Computed values

Formula & Symmetry & Case & Method & Calculated VBM–CBM gap [eV] \\
\hline
InAlMo2O8 & P-3m1 & +0.5% biaxial strain in the (0001) plane & HSE06 & 4.08 \\
C2SiGe3 & Imm2 & - & HSE06 & 0.00 \\
orthorhombic Hf₂NbIn intermetallic & Cmmm, #65 & - & LDA (VWN) & 0.00 \\
trigonal SrMgAg₂Si₂ (strontium magnesium silver silicide) & P-3m1, #164 & - & r²SCAN+rVV10 & 0.00 \\